## monoclinic Ga₃InN₂AsP (Cm)
r²SCAN results
formation energy: -0.28 eV/atom

## tetragonal SnTiSr₂O₆ (P4/mmm)
LAK results
theoretical band gap: 2.53 eV